Relaxed structures from a DFT study of one Ga atom on free-standing monolayer 1H-MoTe2 with O in place of one Te of the upper face

They can include metastable forms and reference structures, such as a clean host or a free molecule. Learned potentials proposed many of the starting structures, and made any amorphous part.

A slab (GaMo21OTe41, net moment 1 μB), relaxed in r2SCAN+rVV10:
64
Lattice="15.928 3.0653 0 -10.6187 12.2614 0 0 0 18" pbc="T T F"
Te -0.001 0.07 6.536
Te -1.79 3.085 6.824
Te 1.788 3.081 6.829
Te 12.415 3.09 6.837
Te -0.008 6.147 6.843
Te -7.102 12.288 6.837
Te 5.321 3.076 6.868
Te 8.87 3.075 6.888
Te -3.555 6.143 6.878
Te 3.537 6.13 6.885
Te 7.087 6.128 6.899
Te 10.619 6.137 6.864
Te -5.331 9.204 6.855
Te -1.774 9.21 6.879
Te 1.765 9.189 6.862
Te 5.307 9.159 6.863
Te 8.844 9.186 6.872
Te 3.591 12.243 6.89
Te 7.014 12.246 6.896
Te -3.55 12.275 6.88
Te 0.01 12.27 6.855
Mo 1.623 0.989 8.544
Mo 14.305 4.06 8.543
Mo -0.005 4.082 8.614
Mo -7.103 10.248 8.63
Mo 1.786 13.312 8.63
Mo 5.299 13.599 8.559
Mo 5.274 1.045 8.659
Mo 3.541 4.068 8.661
Mo 7.085 4.078 8.682
Mo 10.668 4.109 8.663
Mo -1.768 7.149 8.66
Mo 1.744 7.149 8.665
Mo 5.305 7.142 8.687
Mo 12.386 7.143 8.657
Mo -5.334 7.169 8.668
Mo 8.875 7.153 8.682
Mo 3.551 10.138 8.667
Mo 7.057 10.141 8.673
Mo -3.566 10.224 8.662
Mo 0.017 10.235 8.663
Mo -1.755 13.283 8.666
O -0.001 0.124 9.572
Te -1.727 3 10.404
Te 1.721 2.994 10.402
Te 12.521 3.088 10.409
Te -3.544 6.133 10.449
Te -0.013 6.101 10.449
Te -1.774 9.207 10.445
Te -7.202 12.288 10.407
Te -3.561 12.274 10.448
Te 3.61 12.324 10.372
Te 6.994 12.333 10.371
Te 5.302 3.062 10.473
Te 8.891 3.068 10.457
Te 3.515 6.109 10.46
Te 7.09 6.124 10.472
Te 10.644 6.13 10.478
Te -5.353 9.225 10.451
Te 1.761 9.19 10.472
Te 5.301 9.172 10.499
Te 8.848 9.2 10.481
Te 0.036 12.285 10.451
Ga 5.303 14.838 11.464

A slab (GaMo21OTe41, net moment 1 μB), relaxed in r2SCAN+rVV10:
64
Lattice="15.928 3.0653 0 -10.6187 12.2614 0 0 0 18" pbc="T T F"
Te 5.342 15.275 6.536
Te 1.747 3.013 6.838
Te -5.321 9.178 6.844
Te 7.055 12.221 6.829
Te -7.082 12.252 6.824
Te 3.543 12.252 6.838
Te -1.843 3.012 6.892
Te 5.284 3.046 6.865
Te 8.811 3.058 6.872
Te 12.377 3.114 6.897
Te -3.574 6.121 6.862
Te -0.029 6.101 6.856
Te 3.506 6.092 6.889
Te 7.042 6.109 6.9
Te 10.557 6.135 6.863
Te -1.785 9.175 6.88
Te 1.756 9.183 6.882
Te 5.282 9.164 6.869
Te 8.819 9.182 6.886
Te -3.552 12.252 6.88
Te -0.013 12.26 6.856
Mo 1.645 0.891 8.544
Mo 5.326 13.408 8.545
Mo 14.409 3.92 8.56
Mo -0.014 4.042 8.631
Mo -7.111 10.208 8.615
Mo 1.777 13.273 8.631
Mo 3.502 4.017 8.664
Mo 7.035 4.047 8.683
Mo 10.531 4.128 8.674
Mo -1.794 7.112 8.664
Mo 1.732 7.123 8.668
Mo 5.267 7.136 8.683
Mo 8.812 7.146 8.688
Mo -5.33 7.16 8.666
Mo 12.282 7.166 8.668
Mo -3.573 10.201 8.661
Mo -0.013 10.222 8.663
Mo 3.547 10.223 8.659
Mo 7.032 10.21 8.662
Mo -5.348 13.273 8.658
Mo -1.774 13.28 8.669
O -10.538 12.182 9.572
Te 1.692 2.922 10.41
Te -1.782 2.954 10.371
Te 12.463 3.088 10.371
Te -1.788 9.177 10.446
Te 1.761 9.192 10.449
Te -7.187 12.24 10.405
Te -3.566 12.248 10.45
Te 3.593 12.339 10.408
Te 7.012 12.323 10.404
Te 5.264 3.027 10.479
Te 8.822 3.048 10.483
Te -3.571 6.124 10.473
Te -0.028 6.071 10.452
Te 3.49 6.077 10.458
Te 7.037 6.108 10.473
Te 10.571 6.133 10.5
Te -5.359 9.205 10.45
Te 5.28 9.188 10.474
Te 8.812 9.212 10.462
Te 0.016 12.27 10.452
Ga 15.481 3.299 11.464

A slab (GaMo21OTe41, net moment 1 μB), relaxed in r2SCAN+rVV10:
64
Lattice="15.928 3.0653 0 -10.6187 12.2614 0 0 0 18" pbc="T T F"
Ga 5.305 13.037 6.122
Te -0.001 0.149 7.78
Te -1.801 3.094 8.204
Te 1.797 3.086 8.21
Te 5.328 3.073 8.249
Te 12.404 3.104 8.192
Te -0.013 6.137 8.223
Te 10.614 6.133 8.241
Te 5.307 9.117 8.222
Te -5.312 9.201 8.226
Te 1.757 9.162 8.238
Te 8.854 9.163 8.249
Te -7.091 12.3 8.192
Te -0.006 12.265 8.227
Te 8.866 3.063 8.271
Te -3.557 6.144 8.264
Te 3.533 6.116 8.271
Te 7.09 6.111 8.289
Te -1.767 9.203 8.267
Te 3.555 12.205 8.273
Te 7.048 12.209 8.28
Te -3.546 12.266 8.26
Mo 5.298 13.643 9.846
Mo 1.597 0.96 9.892
Mo 14.33 4.034 9.89
Mo 5.276 1.039 10.032
Mo -0.006 4.075 9.992
Mo 3.55 4.059 10.045
Mo 10.667 4.104 10.035
Mo -1.764 7.141 10.046
Mo 12.374 7.14 10.037
Mo -5.343 7.173 10.047
Mo 3.559 10.097 10.035
Mo 7.048 10.101 10.041
Mo -3.563 10.217 10.045
Mo 0.03 10.236 10.042
Mo -7.088 10.263 9.985
Mo 1.772 13.327 9.985
Mo 7.088 4.062 10.069
Mo 1.736 7.135 10.051
Mo 5.301 7.132 10.068
Mo 8.88 7.142 10.067
Mo -1.754 13.272 10.05
O -0.003 0.097 10.834
Te 3.655 12.339 11.683
Te 6.949 12.348 11.682
Te -1.727 2.968 11.768
Te 1.716 2.957 11.768
Te 8.902 3.058 11.841
Te 12.551 3.091 11.763
Te -3.55 6.129 11.83
Te -0.016 6.083 11.837
Te 3.511 6.095 11.845
Te -5.37 9.231 11.828
Te -1.767 9.205 11.825
Te -7.23 12.288 11.761
Te -3.565 12.267 11.832
Te 0.057 12.289 11.828
Te 5.302 3.045 11.858
Te 7.09 6.114 11.855
Te 10.647 6.117 11.862
Te 1.769 9.183 11.853
Te 5.301 9.164 11.878
Te 8.84 9.199 11.862

A slab (GaMo21OTe41, net moment 1 μB), relaxed in r2SCAN+rVV10:
64
Lattice="15.928 3.0653 0 -10.6187 12.2614 0 0 0 18" pbc="T T F"
Ga 1.965 1.156 6.122
Te 5.162 15.265 7.779
Te -1.817 3.051 8.191
Te 5.36 3.117 8.222
Te 12.338 3.092 8.209
Te -0.022 6.141 8.226
Te 3.547 6.165 8.248
Te 10.584 6.157 8.249
Te -5.327 9.204 8.226
Te 5.291 9.205 8.241
Te 3.513 12.234 8.203
Te -3.522 12.282 8.238
Te -0.017 12.262 8.222
Te 7.02 12.27 8.191
Te 1.811 3.08 8.279
Te 8.846 3.081 8.27
Te -3.56 6.137 8.26
Te 7.071 6.164 8.29
Te -1.796 9.21 8.266
Te 1.749 9.189 8.264
Te 8.824 9.226 8.27
Te -7.057 12.318 8.272
Mo 1.446 0.847 9.845
Mo 14.28 3.983 9.891
Mo 5.252 13.473 9.889
Mo 5.384 1.114 10.035
Mo -0.054 4.072 9.985
Mo 3.637 4.133 10.041
Mo 10.619 4.124 10.044
Mo -1.776 7.148 10.044
Mo 1.75 7.127 10.047
Mo 12.372 7.129 10.031
Mo -5.327 7.186 10.05
Mo -7.137 10.214 9.984
Mo -3.588 10.249 10.042
Mo -0.012 10.243 10.046
Mo 3.54 10.226 10.038
Mo 7.022 10.265 10.035
Mo 1.765 13.297 9.992
Mo 7.082 4.103 10.068
Mo 5.282 7.199 10.067
Mo 8.847 7.188 10.068
Mo -1.755 13.278 10.05
O 5.208 15.291 10.833
Te 1.74 2.924 11.682
Te -7.223 12.337 11.683
Te -1.737 2.935 11.761
Te 8.875 3.073 11.846
Te 12.491 3.087 11.767
Te -3.55 6.12 11.83
Te -0.019 6.075 11.828
Te -5.38 9.246 11.827
Te -1.798 9.209 11.825
Te 1.758 9.202 11.83
Te 8.811 9.26 11.841
Te 0.031 12.286 11.837
Te 3.584 12.362 11.768
Te 6.958 12.404 11.762
Te 5.322 3.087 11.877
Te 3.522 6.135 11.862
Te 10.621 6.149 11.858
Te 7.069 6.163 11.854
Te 5.289 9.242 11.862
Te -3.547 12.282 11.852

A slab (GaMo21OTe41, net moment 1 μB), relaxed in r2SCAN+rVV10:
64
Lattice="15.928 3.0653 0 -10.6187 12.2614 0 0 0 18" pbc="T T F"
Ga 3.024 14.145 6.074
Te -10.557 12.233 7.854
Te 1.784 3.031 8.264
Te -1.805 3.054 8.302
Te 5.307 3.069 8.293
Te 8.815 3.077 8.29
Te -0.001 6.12 8.285
Te 3.531 6.114 8.322
Te 7.066 6.126 8.338
Te -3.545 6.153 8.292
Te 10.577 6.172 8.303
Te -5.288 9.202 8.276
Te -1.754 9.198 8.316
Te 1.777 9.187 8.306
Te 5.313 9.167 8.303
Te 8.845 9.208 8.327
Te 7.095 12.242 8.254
Te -7.046 12.274 8.251
Te -3.52 12.274 8.309
Te 0.013 12.282 8.269
Te 3.602 12.259 8.295
Te 12.407 3.172 8.362
Mo 1.646 0.888 9.955
Mo 14.488 3.947 9.953
Mo -7.079 10.231 10.044
Mo 1.799 13.295 10.043
Mo 5.377 13.481 9.952
Mo 5.304 1.038 10.084
Mo 3.531 4.041 10.091
Mo 0.016 4.058 10.052
Mo 7.057 4.062 10.116
Mo 10.518 4.138 10.105
Mo -1.763 7.133 10.096
Mo 1.753 7.141 10.101
Mo 5.292 7.149 10.12
Mo -5.298 7.187 10.102
Mo 8.833 7.168 10.124
Mo 12.327 7.199 10.095
Mo -3.542 10.226 10.093
Mo 3.566 10.212 10.09
Mo 7.049 10.236 10.094
Mo 0.027 10.251 10.09
Mo -1.737 13.306 10.096
O -10.51 12.216 10.916
Te -1.748 2.944 11.785
Te 1.716 2.912 11.818
Te 12.52 3.138 11.766
Te -7.173 12.272 11.824
Te 3.642 12.376 11.805
Te 7.026 12.365 11.829
Te 5.283 3.045 11.911
Te 8.842 3.063 11.926
Te -3.538 6.146 11.908
Te -0.004 6.076 11.883
Te 3.51 6.091 11.894
Te 7.063 6.122 11.91
Te 10.61 6.156 11.921
Te -5.331 9.233 11.884
Te -1.752 9.203 11.873
Te 1.784 9.21 11.886
Te 5.303 9.207 11.909
Te 8.836 9.24 11.894
Te -3.535 12.274 11.879
Te 0.062 12.305 11.878

A slab (GaMo21OTe41, net moment 1 μB), relaxed in r2SCAN+rVV10:
64
Lattice="15.928 3.0653 0 -10.6187 12.2614 0 0 0 18" pbc="T T F"
Te -0.092 0.26 6.564
Te 1.76 3.261 6.851
Te -5.21 9.111 6.946
Te 7.207 12.03 6.863
Te 5.275 3.026 7.033
Te -1.827 3.149 6.972
Te -0.022 6.219 7.013
Te -7.268 12.19 7.017
Te 8.855 3.029 7.111
Te 12.421 2.995 7.109
Te -3.541 6.109 7.051
Te 7.064 6.092 7.09
Te 10.609 6.066 7.059
Te 3.528 6.154 7.081
Te 8.868 9.104 7.075
Te -1.744 9.228 7.105
Te 5.248 9.166 7.071
Te 1.823 9.276 7.146
Te -3.577 12.238 7.058
Te 0.059 12.265 7.124
Te 3.941 12.472 7.558
Mo -9.457 11.009 8.465
Mo 1.495 1.301 8.615
Mo 14.264 4.17 8.713
Mo -6.987 9.955 8.744
Mo 3.477 4.038 8.813
Mo -0.011 4.133 8.766
Mo -5.282 7.145 8.842
Mo 12.365 7.125 8.844
Mo 7.031 10.077 8.839
Mo -5.412 13.238 8.799
Mo 7.027 4.034 8.866
Mo 10.654 4.074 8.889
Mo -1.787 7.139 8.854
Mo 5.303 7.136 8.886
Mo 8.872 7.08 8.877
Mo 1.724 7.153 8.864
Mo -3.6 10.196 8.854
Mo 0.012 10.247 8.926
Mo -1.8 13.231 8.883
Mo 3.614 10.16 8.996
Mo 1.754 13.258 9.003
O -0.027 0.149 9.578
Te -7.408 12.165 10.37
Te 6.875 12.259 10.462
Te 5.218 2.982 10.622
Te -1.725 3.053 10.595
Te 1.672 3.065 10.625
Te -3.546 6.098 10.649
Te -0.033 6.116 10.642
Te 3.502 6.08 10.63
Te 8.858 9.164 10.633
Te -3.657 12.242 10.633
Te 8.837 3.032 10.653
Te 12.521 3.101 10.663
Te 7.07 6.07 10.665
Te 10.634 6.101 10.689
Te -5.33 9.148 10.688
Te 5.342 9.119 10.747
Te -1.807 9.189 10.654
Te 1.757 9.156 10.717
Te -0.064 12.255 10.752
Te 3.395 12.163 10.959
Ga 4.951 14.72 11.436

A slab (GaMo21OTe41, net moment 1 μB), relaxed in r2SCAN+rVV10:
64
Lattice="15.928 3.0653 0 -10.6187 12.2614 0 0 0 18" pbc="T T F"
Te 0.026 0.192 6.957
Te 1.781 3.325 7.134
Te 3.284 12.039 7.193
Te -1.793 3.074 7.311
Te -0.068 6.178 7.311
Te -5.219 9.096 7.278
Te 1.657 9.118 7.311
Te 8.891 9.13 7.348
Te -3.618 12.232 7.349
Te -0.118 12.242 7.34
Te 8.83 3.044 7.387
Te 5.292 3.057 7.356
Te 12.423 3.076 7.362
Te -3.554 6.077 7.367
Te 7.081 6.117 7.38
Te 10.604 6.081 7.379
Te 3.545 6.176 7.355
Te -1.812 9.188 7.366
Te 5.291 9.197 7.392
Te 7.16 12.143 7.355
Te -7.19 12.23 7.363
Mo 1.6 1.432 8.955
Mo -9.253 11.179 8.989
Mo 5.25 1.01 9.135
Mo 0 4.135 9.078
Mo 3.491 4.1 9.113
Mo 14.346 4.098 9.06
Mo 1.707 7.131 9.14
Mo -6.867 10.006 9.136
Mo 3.377 10.086 9.141
Mo 1.642 13.237 9.121
Ga 4.299 13.507 9.055
Mo 7.05 4.077 9.17
Mo 10.632 4.051 9.17
Mo -5.292 7.118 9.173
Mo -1.809 7.138 9.156
Mo 5.309 7.142 9.168
Mo 8.856 7.126 9.185
Mo 12.389 7.102 9.157
Mo 7.157 10.098 9.169
Mo -3.586 10.194 9.164
Mo -0.039 10.193 9.153
Mo -1.869 13.243 9.163
O 0.158 0.389 9.973
Te -7.314 12.244 10.783
Te -1.702 3.003 10.911
Te 5.242 3.043 10.928
Te 12.535 3.06 10.887
Te -0.048 6.108 10.94
Te 3.512 6.124 10.931
Te 5.273 9.204 10.929
Te 7.041 12.267 10.854
Te 8.835 3.034 10.955
Te 1.713 3.155 10.968
Te -3.535 6.066 10.965
Te 7.066 6.111 10.974
Te 10.633 6.076 10.97
Te -5.25 9.119 11.043
Te 1.668 9.113 10.982
Te -1.804 9.183 10.953
Te 8.883 9.154 11.011
Te 3.331 12.08 11.017
Te -3.646 12.243 10.961
Te -0.084 12.251 10.953

A slab (GaMo21OTe41, net moment 1 μB), relaxed in r2SCAN+rVV10:
64
Lattice="15.928 3.0653 0 -10.6187 12.2614 0 0 0 18" pbc="T T F"
Te 4.987 15.12 6.706
Te 1.929 3.509 6.845
Te -1.908 3.081 7.124
Te 12.235 3.063 7.198
Te -0.031 6.246 7.211
Te 3.451 12.183 7.179
Te 8.795 3.08 7.33
Te -3.557 6.163 7.331
Te 10.537 6.17 7.312
Te 3.617 6.269 7.299
Te -5.245 9.183 7.348
Te -1.773 9.219 7.338
Te 1.772 9.22 7.328
Te -0.067 12.256 7.29
Te 5.348 3.026 7.365
Te 7.068 6.179 7.394
Te 5.359 9.279 7.364
Te 8.822 9.275 7.401
Te -3.582 12.239 7.418
Te 7.138 12.388 7.455
Te -7.139 12.275 7.553
Ga 0.792 1.67 8.087
Mo 14.147 4.003 8.843
Mo -0.053 4.109 8.852
Mo 5.058 13.41 8.949
Mo 3.595 4.163 9.028
Mo 1.754 13.293 9.02
Mo 10.582 4.11 9.094
Mo 1.764 7.142 9.081
Mo 12.381 7.126 9.053
Mo -1.743 7.157 9.108
Mo 0.002 10.237 9.12
Mo 3.551 10.268 9.116
Mo -1.763 13.305 9.137
Mo 5.32 1.027 9.249
Mo 7.075 4.104 9.165
Mo -5.283 7.169 9.175
Mo 5.303 7.245 9.172
Mo 8.846 7.208 9.168
Mo -3.508 10.163 9.197
Mo 7.058 10.316 9.194
Mo -6.807 10.203 9.265
Mo -8.825 12.213 9.629
O 5.103 15.238 9.838
Te 1.76 2.716 10.512
Te -1.688 2.938 10.702
Te 12.468 3.096 10.784
Te 0.026 5.994 10.82
Te 6.978 12.569 10.849
Te 5.267 3.135 10.948
Te 8.868 3.09 10.937
Te -3.481 6.062 10.899
Te 3.511 6.125 10.899
Te 10.647 6.142 10.904
Te -1.695 9.157 10.95
Te 1.783 9.191 10.889
Te 0.042 12.297 10.89
Te 3.511 12.359 10.882
Te 7.073 6.176 10.954
Te 5.292 9.292 10.976
Te 8.838 9.262 10.972
Te -3.45 12.249 10.971
Te -5.17 9.098 11.077
Te -6.777 12.157 11.294

A slab (GaMo21OTe41, net moment 1 μB), relaxed in r2SCAN+rVV10:
64
Lattice="15.928 3.0653 0 -10.6187 12.2614 0 0 0 18" pbc="T T F"
Te 5.247 15.296 5.827
Ga 5.269 15.309 8.211
Te -1.742 3.002 8.541
Te 7.026 12.319 8.545
Te 1.736 2.971 8.565
Te 5.307 3.057 8.578
Te 8.88 3.075 8.582
Te 12.485 3.109 8.574
Te -3.538 6.116 8.582
Te 0.003 6.107 8.577
Te 3.531 6.102 8.583
Te 7.081 6.129 8.584
Te 10.625 6.14 8.58
Te -5.335 9.207 8.576
Te -1.77 9.2 8.576
Te 1.788 9.212 8.581
Te 5.307 9.195 8.581
Te 8.829 9.217 8.583
Te -7.172 12.27 8.556
Te -3.56 12.269 8.577
Te 0.02 12.28 8.567
Te 3.614 12.326 8.57
Mo 1.51 0.859 10.302
Mo 14.41 4.011 10.319
Mo 1.815 13.315 10.345
Mo 5.354 13.545 10.317
Mo 5.258 1.015 10.367
Mo -0.01 4.025 10.354
Mo 3.514 4.037 10.37
Mo -3.51 4.052 10.37
Mo 7.09 4.081 10.376
Mo 10.667 4.104 10.373
Mo -1.77 7.145 10.367
Mo 1.773 7.148 10.37
Mo 5.304 7.139 10.378
Mo -5.32 7.152 10.372
Mo 8.845 7.166 10.379
Mo -7.142 10.242 10.353
Mo -3.551 10.224 10.365
Mo 0.009 10.231 10.365
Mo 3.567 10.252 10.371
Mo 7.052 10.263 10.372
Mo -1.765 13.29 10.367
O 15.921 3.064 11.317
Te 1.717 2.927 12.126
Te 12.523 3.088 12.135
Te 0.001 6.096 12.148
Te -5.344 9.217 12.148
Te -7.217 12.279 12.131
Te 0.036 12.287 12.147
Te 3.613 12.368 12.137
Te -1.731 2.959 12.158
Te 5.3 3.049 12.162
Te 8.887 3.069 12.163
Te -3.534 6.115 12.159
Te 3.523 6.095 12.164
Te 7.081 6.126 12.173
Te 10.634 6.137 12.168
Te -1.769 9.202 12.157
Te 1.785 9.215 12.156
Te 5.303 9.204 12.166
Te 8.827 9.224 12.168
Te -3.56 12.269 12.156
Te 6.992 12.355 12.151

A slab (GaMo21OTe41, net moment 1 μB), relaxed in r2SCAN+rVV10:
64
Lattice="15.928 3.0653 0 -10.6187 12.2614 0 0 0 18" pbc="T T F"
Te 0.005 0.121 6.669
Te -1.775 3.13 6.874
Te 1.799 3.138 6.908
Te 0.006 6.165 6.94
Te 8.973 9.135 6.885
Te 1.648 9.176 6.879
Te -0.111 12.249 6.936
Te 5.309 3.107 6.983
Te 8.859 3.08 6.999
Te 12.474 3.069 7.02
Te -3.508 6.134 6.971
Te 10.642 6.11 6.977
Te 3.561 6.207 6.965
Te 7.087 6.176 6.999
Te -5.274 9.174 6.955
Te -1.803 9.218 6.972
Te -7.149 12.291 6.983
Te -3.61 12.289 7.001
Te 3.418 12.301 6.988
Te 7.187 12.272 6.968
Te 5.315 9.361 7.091
Mo 1.628 1.112 8.666
Mo -0.009 4.111 8.706
Mo 14.367 4.216 8.66
Mo 5.233 1.073 8.776
Mo -3.508 4.081 8.757
Mo 7.088 4.119 8.785
Mo 10.656 4.097 8.777
Mo 3.535 4.161 8.756
Mo -5.284 7.125 8.776
Mo -1.751 7.171 8.758
Mo 1.761 7.194 8.758
Mo 5.31 7.21 8.78
Mo 8.894 7.176 8.782
Mo -6.963 10.212 8.78
Mo -3.564 10.215 8.778
Mo -0.033 10.224 8.776
Mo 3.195 10.172 8.78
Mo 7.432 10.168 8.781
Mo 5.31 11.693 8.796
Mo 1.571 13.22 8.782
Mo -1.813 13.284 8.786
O 0.003 0.32 9.654
Te 1.741 3.09 10.523
Te 12.566 3.09 10.48
Te 0.007 6.117 10.537
Te 5.311 9.353 10.477
Te -7.24 12.309 10.523
Te -1.711 3.079 10.556
Te 5.285 3.111 10.567
Te 8.868 3.084 10.571
Te -3.491 6.118 10.558
Te 10.668 6.115 10.572
Te 3.541 6.189 10.566
Te 7.085 6.178 10.567
Te -5.266 9.17 10.602
Te -1.8 9.199 10.57
Te -0.117 12.242 10.63
Te -3.624 12.287 10.563
Te 3.393 12.286 10.614
Te 7.202 12.277 10.631
Te 1.64 9.148 10.663
Te 8.987 9.133 10.676
Ga 5.326 14.755 11.331

A slab (GaMo21OTe41, net moment 1 μB), relaxed in r2SCAN+rVV10:
64
Lattice="15.928 3.0653 0 -10.6187 12.2614 0 0 0 18" pbc="T T F"
Te 0.004 0.254 6.921
Te 12.392 3.11 7.311
Te -1.801 3.153 7.267
Te 1.812 3.195 7.255
Te -0.011 6.164 7.336
Te 1.618 9.132 7.278
Te 9.004 9.127 7.29
Te -5.249 9.168 7.331
Te 3.367 12.168 7.324
Te 5.316 3.114 7.371
Te 8.844 3.091 7.387
Te -3.501 6.146 7.352
Te 10.632 6.133 7.366
Te 3.562 6.205 7.372
Te 7.086 6.182 7.389
Te -1.815 9.221 7.357
Te 7.241 12.234 7.385
Te -7.14 12.296 7.381
Te -3.591 12.292 7.37
Te -0.065 12.265 7.373
Te 5.327 9.333 7.487
Mo 1.584 1.188 9.016
Mo 14.251 4.191 9.009
Mo -3.517 4.106 9.148
Mo 0 4.098 9.085
Mo 3.528 4.142 9.147
Mo 1.69 13.358 9.136
Ga 4.895 14.08 9.085
Mo 5.264 1.077 9.156
Mo 7.083 4.139 9.177
Mo 10.662 4.107 9.153
Mo -5.251 7.124 9.175
Mo -1.766 7.176 9.156
Mo 1.744 7.169 9.16
Mo 5.319 7.192 9.187
Mo 8.891 7.165 9.181
Mo 3.175 10.117 9.182
Mo 7.455 10.125 9.19
Mo -6.916 10.211 9.162
Mo -3.564 10.233 9.167
Mo -0.049 10.183 9.167
Mo 5.317 11.628 9.188
Mo -1.82 13.294 9.168
O 0.024 0.375 10.017
Te -1.719 3.044 10.911
Te 1.73 3.088 10.927
Te 12.526 3.135 10.897
Te -0.012 6.094 10.93
Te 5.317 9.33 10.894
Te -7.264 12.328 10.853
Te -0.045 12.278 10.942
Te 5.287 3.105 10.954
Te 8.871 3.09 10.951
Te -3.479 6.119 10.97
Te 10.668 6.119 10.96
Te 3.536 6.169 10.961
Te 7.09 6.173 10.979
Te -5.251 9.176 11.005
Te -1.814 9.21 10.969
Te 3.361 12.215 10.991
Te -3.608 12.296 10.96
Te 7.249 12.255 10.97
Te 1.604 9.115 11.065
Te 9.018 9.123 11.079

A slab (GaMo21OTe41, net moment 1 μB), relaxed in r2SCAN+rVV10:
64
Lattice="15.928 3.0653 0 -10.6187 12.2614 0 0 0 18" pbc="T T F"
Te 0.028 0.368 6.716
Te 3.228 11.91 6.833
Te 12.297 3.168 7.127
Te -1.819 3.176 7.194
Te 1.804 3.173 7.189
Te -0.147 12.235 7.208
Te 8.774 3.039 7.331
Te -3.553 6.136 7.328
Te -0.021 6.152 7.289
Te 10.572 6.162 7.295
Te -5.27 9.14 7.334
Te 1.709 9.088 7.264
Te -1.798 9.183 7.34
Te 5.383 9.167 7.347
Te 5.276 3.002 7.361
Te 3.555 6.125 7.36
Te 7.063 6.097 7.36
Te 8.849 9.217 7.431
Te -7.158 12.144 7.45
Te -3.634 12.233 7.364
Te 7.032 12.298 7.544
Ga 4.243 13.803 8.089
Mo 14.229 4.13 8.848
Mo 1.707 13.309 8.848
Mo 1.54 1.168 8.957
Mo -0.01 4.079 9.033
Mo 10.615 4.089 9.046
Mo 3.521 10.123 9.008
Mo 3.506 4.049 9.123
Mo -1.769 7.12 9.125
Mo 1.737 7.129 9.122
Mo 12.382 7.135 9.092
Mo 0.025 10.23 9.067
Mo -1.811 13.244 9.113
Mo 7.033 4.058 9.154
Mo -5.238 7.147 9.189
Mo 5.319 7.141 9.16
Mo 8.847 7.104 9.152
Mo -3.55 10.193 9.161
Mo 7.071 10.201 9.243
Mo -5.385 13.25 9.174
Mo -6.934 9.982 9.251
Mo 6.244 13.796 9.617
O -0.022 0.218 9.851
Te 3.833 12.43 10.498
Te 12.521 3.044 10.694
Te -1.738 2.953 10.8
Te -7.372 12.192 10.839
Te 0.102 12.306 10.811
Te 1.684 3.029 10.895
Te 8.877 3.041 10.888
Te -3.486 6.058 10.948
Te -0.008 6.074 10.901
Te 3.511 6.099 10.919
Te 10.647 6.067 10.902
Te -1.708 9.196 10.896
Te 1.785 9.22 10.879
Te 5.232 9.191 10.943
Te -3.572 12.249 10.948
Te 5.25 3.028 10.956
Te 7.069 6.097 10.958
Te 8.907 9.12 10.962
Te -5.16 9.123 11.065
Te 7.316 12.053 11.284
